{"formula": "AgTeO4", "sg": "#29", "xc": "DFT-r2SCAN", "electron occupation of the 2p subshell per oxygen atom": 5.0, "occupied O 2p band centre relative to the VBM [eV]": -3.61}
{"formula": "Ba3Pd2Zn9", "sg": "Immm", "xc": "DFT-r2SCAN", "electron occupation of the 5p subshell per barium atom": 6.0, "DOS-weighted average of E − EF over occupied Ba 5p states [eV]": -13.81, "electron occupation of the 4d subshell per palladium atom": 9.6, "DOS-weighted average of E − EF over occupied Pd 4d states [eV]": -3.05, "electron occupation of the 3d subshell per zinc atom": 10, "DOS-weighted average of E − EF over occupied Zn 3d states [eV]": -7.43}
{"formula": "BaPd2Zn2", "sg": "#139", "xc": "DFT-r2SCAN", "electron occupation of the 5p subshell per barium atom": 6.0, "DOS-weighted average of E − EF over occupied Ba 5p states [eV]": -13.52, "electron occupation of the 4d subshell per palladium atom": 9.6, "DOS-weighted average of E − EF over occupied Pd 4d states [eV]": -2.90, "electron occupation of the 3d subshell per zinc atom": 10, "DOS-weighted average of E − EF over occupied Zn 3d states [eV]": -7.33}
{"formula": "CoTaTe3", "sg": "P21/m", "xc": "r2SCAN+rVV10", "electron occupation of the 3d subshell per cobalt atom": 7.8, "DOS-weighted average of E − EF over occupied Co 3d states [eV]": -2.38, "electron occupation of the 5d subshell per tantalum atom": 4.0, "DOS-weighted average of E − EF over occupied Ta 5d states [eV]": -2.76, "electron occupation of the 5s subshell per tellurium atom": 1.8, "DOS-weighted average of E − EF over occupied Te 5s states [eV]": -11.45}